DFT results

Q: What does DFT-r2SCAN give for P on Si's site next to interstitial H in HfSiO4 (space group I41/amd) (charge 0) (remark: such values missed their lab check)?
A: The initial-state O 1s binding-energy shift from the perfect crystal (one atom 3.7 Å from the defect's centre, the lower in value of 2 sorts there) is -0.06 eV, the initial-state O 1s binding-energy shift from the perfect crystal (one atom 3.7 Å from the defect's centre, the higher in value of 2 sorts there) is 0.01 eV, the initial-state O 1s binding-energy shift from the perfect crystal (one atom 3.8 Å from the defect's centre) is -0.06 eV and the initial-state O 1s binding-energy shift from the perfect crystal (one atom 4.0 Å from the defect's centre) is -0.12 eV.

Q: What does DFT-r2SCAN give for the Hf_Y–V_O pair in bixbyite yttrium(III) oxide (charge +1, on the Y site with 6 O at 2.25 to 2.33 Å) (remark: such values missed their lab check)?
A: The initial-state O 1s binding-energy shift from the perfect crystal (mean over 2 atoms 2.2 Å from the defect's centre) is 0.60 eV, the initial-state O 1s binding-energy shift from the perfect crystal (one atom 2.5 Å from the defect's centre) is 0.65 eV, the initial-state O 1s binding-energy shift from the perfect crystal (one atom 2.7 Å from the defect's centre) is 0.64 eV, the initial-state O 1s binding-energy shift from the perfect crystal (one atom 3.1 Å from the defect's centre) is 0.68 eV, the initial-state O 1s binding-energy shift from the perfect crystal (one atom 3.3 Å from the defect's centre) is 0.30 eV and the initial-state O 1s binding-energy shift from the perfect crystal (one atom 3.6 Å from the defect's centre, the lower in value of 2 sorts there) is 0.23 eV.

Task: estimate the DFT-r2SCAN result for the N_O–S_O pair in beta-gallia (charge +3, on the O site with 3 Ga at 1.84 to 1.94 Å) (remark: such values missed their lab check).
Answer: initial-state O 1s binding-energy shift from the perfect crystal (one atom 2.0 Å from the defect's centre) 2.81 eV, initial-state O 1s binding-energy shift from the perfect crystal (one atom 2.7 Å from the defect's centre) 1.13 eV, initial-state O 1s binding-energy shift from the perfect crystal (one atom 3.3 Å from the defect's centre) 1.05 eV, initial-state O 1s binding-energy shift from the perfect crystal (one atom 3.4 Å from the defect's centre) 1.34 eV, initial-state O 1s binding-energy shift from the perfect crystal (one atom 3.6 Å from the defect's centre) 1.59 eV and initial-state O 1s binding-energy shift from the perfect crystal (one atom 3.8 Å from the defect's centre) 0.97 eV

Q: What does DFT-r2SCAN give for the Y_Zr–H_i pair in monoclinic zirconium oxide (charge 0) (remark: such values missed their lab check)?
A: The initial-state O 1s binding-energy shift from the perfect crystal (one atom 3.1 Å from the defect's centre, the higher in value of 2 sorts there) is 0.05 eV, the initial-state O 1s binding-energy shift from the perfect crystal (one atom 3.2 Å from the defect's centre) is 0.11 eV, the initial-state O 1s binding-energy shift from the perfect crystal (one atom 3.3 Å from the defect's centre) is -0.20 eV, the initial-state O 1s binding-energy shift from the perfect crystal (one atom 3.5 Å from the defect's centre) is -0.09 eV, the initial-state O 1s binding-energy shift from the perfect crystal (one atom 3.6 Å from the defect's centre) is -0.02 eV and the initial-state O 1s binding-energy shift from the perfect crystal (one atom 4.7 Å from the defect's centre) is 0.15 eV.

Q: What does DFT-r2SCAN give for the Li_Be–H_i pair in bromellite (beryllium monoxide) (charge 0) (remark: such values missed their lab check)?
A: The initial-state O 1s binding-energy shift from the perfect crystal (one atom 1.7 Å from the defect's centre) is -0.57 eV, the initial-state O 1s binding-energy shift from the perfect crystal (one atom 1.8 Å from the defect's centre) is 1.72 eV, the initial-state O 1s binding-energy shift from the perfect crystal (mean over 2 atoms 1.9 Å from the defect's centre) is -0.81 eV, the initial-state O 1s binding-energy shift from the perfect crystal (one atom 2.7 Å from the defect's centre) is 0.23 eV and the initial-state O 1s binding-energy shift from the perfect crystal (mean over 2 atoms 3.1 Å from the defect's centre) is 0.10 eV.

Task: estimate the DFT-r2SCAN result for Ti on Mg's site next to a vacancy of Mg in MgO (space group Fm-3m) (charge 0) (remark: such values missed their lab check).
Answer: initial-state O 1s binding-energy shift from the perfect crystal (mean over 2 atoms 1.5 Å from the defect's centre) 0.89 eV, initial-state O 1s binding-energy shift from the perfect crystal (mean over 2 atoms 2.5 Å from the defect's centre) 1.09 eV, initial-state O 1s binding-energy shift from the perfect crystal (mean over 2 atoms 2.6 Å from the defect's centre) -0.81 eV, initial-state O 1s binding-energy shift from the perfect crystal (mean over 2 atoms 3.3 Å from the defect's centre) 0.70 eV and initial-state O 1s binding-energy shift from the perfect crystal (mean over 2 atoms 3.4 Å from the defect's centre) -0.89 eV

Task: estimate the DFT-r2SCAN result for the C_O–Y_Hf pair in hafnium zirconate (space group Pc) (polar orthorhombic phase, Hf and Zr in alternate (001) planes, charge -1, on the O site with 2 Hf at 2.12 to 2.24 Å and 2 Zr at 2.15 to 2.26 Å) (remark: such values missed their lab check).
Answer: initial-state O 1s binding-energy shift from the perfect crystal (one atom 2.3 Å from the defect's centre) -0.17 eV, initial-state O 1s binding-energy shift from the perfect crystal (one atom 2.4 Å from the defect's centre) -0.35 eV, initial-state O 1s binding-energy shift from the perfect crystal (one atom 2.6 Å from the defect's centre) -0.34 eV, initial-state O 1s binding-energy shift from the perfect crystal (one atom 2.7 Å from the defect's centre) 1.40 eV, initial-state O 1s binding-energy shift from the perfect crystal (one atom 2.8 Å from the defect's centre) 0.01 eV and initial-state O 1s binding-energy shift from the perfect crystal (one atom 2.9 Å from the defect's centre) -0.40 eV

Q: What does DFT-r2SCAN give for Ti on Hf's site next to interstitial N in monoclinic HfO2 (space group P21/c) (charge +3) (remark: such values missed their lab check)?
A: The initial-state O 1s binding-energy shift from the perfect crystal (one atom 2.4 Å from the defect's centre) is 0.33 eV, the initial-state O 1s binding-energy shift from the perfect crystal (one atom 3.1 Å from the defect's centre) is 1.12 eV, the initial-state O 1s binding-energy shift from the perfect crystal (one atom 3.3 Å from the defect's centre) is 0.96 eV and the initial-state O 1s binding-energy shift from the perfect crystal (one atom 3.7 Å from the defect's centre) is 0.60 eV.

Task: estimate the DFT-r2SCAN result for the Ca_La–Si_Al pair in rhombohedral lanthanum aluminum oxide (charge 0) (remark: such values missed their lab check).
Answer: initial-state O 1s binding-energy shift from the perfect crystal (one atom 1.5 Å from the defect's centre) 0.23 eV, initial-state O 1s binding-energy shift from the perfect crystal (one atom 1.6 Å from the defect's centre) 0.29 eV, initial-state O 1s binding-energy shift from the perfect crystal (one atom 1.8 Å from the defect's centre) 0.31 eV, initial-state O 1s binding-energy shift from the perfect crystal (one atom 3.0 Å from the defect's centre, the lower in value of 2 sorts there) -0.18 eV, initial-state O 1s binding-energy shift from the perfect crystal (one atom 3.0 Å from the defect's centre, the higher in value of 2 sorts there) 0.36 eV and initial-state O 1s binding-energy shift from the perfect crystal (mean over 2 atoms 3.1 Å from the defect's centre, the lower in value of 2 sorts there) -0.10 eV

Q: What does DFT-r2SCAN give for the Y_Zr–H_i pair in zircon (ZrSiO4) (charge 0) (remark: such values missed their lab check)?
A: The initial-state O 1s binding-energy shift from the perfect crystal (one atom 3.0 Å from the defect's centre, the 3rd highest in value of 3 sorts there) is -0.41 eV, the initial-state O 1s binding-energy shift from the perfect crystal (one atom 3.0 Å from the defect's centre, the 2nd highest in value of 3 sorts there) is 0.10 eV, the initial-state O 1s binding-energy shift from the perfect crystal (one atom 3.0 Å from the defect's centre, the highest in value of 3 sorts there) is 0.30 eV, the initial-state O 1s binding-energy shift from the perfect crystal (one atom 3.2 Å from the defect's centre, the lower in value of 2 sorts there) is -0.32 eV, the initial-state O 1s binding-energy shift from the perfect crystal (one atom 3.2 Å from the defect's centre, the higher in value of 2 sorts there) is 0.16 eV and the initial-state O 1s binding-energy shift from the perfect crystal (one atom 3.3 Å from the defect's centre) is -0.46 eV.

Q: What does DFT-r2SCAN give for the V_Ge–H_i pair in hexagonal germanium oxide (charge -3) (remark: such values missed their lab check; an unsure alignment)?
A: The initial-state O 1s binding-energy shift from the perfect crystal (one atom 2.1 Å from the defect's centre) is -2.59 eV, the initial-state O 1s binding-energy shift from the perfect crystal (one atom 2.2 Å from the defect's centre) is -3.64 eV, the initial-state O 1s binding-energy shift from the perfect crystal (one atom 2.5 Å from the defect's centre) is -2.70 eV, the initial-state O 1s binding-energy shift from the perfect crystal (one atom 2.6 Å from the defect's centre) is -2.69 eV, the initial-state Ge 2p binding-energy shift from the perfect crystal (one atom 3.3 Å from the defect's centre) is -2.33 eV and the initial-state Ge 2p binding-energy shift from the perfect crystal (mean over 2 atoms 3.4 Å from the defect's centre, the lower in value of 2 sorts there) is -1.85 eV.

Task: estimate the DFT-r2SCAN result for the Si_La–Sr_La pair in hexagonal lanthanum(III) oxide (charge 0) (remark: such values missed their lab check).
Answer: initial-state O 1s binding-energy shift from the perfect crystal (one atom 1.2 Å from the defect's centre) 0.49 eV, initial-state O 1s binding-energy shift from the perfect crystal (one atom 1.7 Å from the defect's centre) 0.38 eV, initial-state O 1s binding-energy shift from the perfect crystal (mean over 2 atoms 2.9 Å from the defect's centre) 0.49 eV, initial-state O 1s binding-energy shift from the perfect crystal (mean over 2 atoms 3.0 Å from the defect's centre) -0.15 eV, initial-state O 1s binding-energy shift from the perfect crystal (one atom 3.3 Å from the defect's centre, the lower in value of 2 sorts there) -0.10 eV and initial-state O 1s binding-energy shift from the perfect crystal (one atom 3.3 Å from the defect's centre, the higher in value of 2 sorts there) -0.03 eV

Task: estimate the DFT-r2SCAN result for the La_Al–La_Al pair in α-aluminium oxide (space group R-3c) (charge 0) (remark: such values missed their lab check).
Answer: initial-state O 1s binding-energy shift from the perfect crystal (one atom 3.0 Å from the defect's centre) -0.67 eV, initial-state O 1s binding-energy shift from the perfect crystal (one atom 3.1 Å from the defect's centre) -0.54 eV, initial-state O 1s binding-energy shift from the perfect crystal (one atom 3.5 Å from the defect's centre, the lower in value of 2 sorts there) -0.38 eV, initial-state O 1s binding-energy shift from the perfect crystal (one atom 3.5 Å from the defect's centre, the higher in value of 2 sorts there) 0.52 eV, initial-state O 1s binding-energy shift from the perfect crystal (one atom 3.7 Å from the defect's centre, the lower in value of 2 sorts there) -0.45 eV and initial-state O 1s binding-energy shift from the perfect crystal (one atom 3.7 Å from the defect's centre, the higher in value of 2 sorts there) -0.32 eV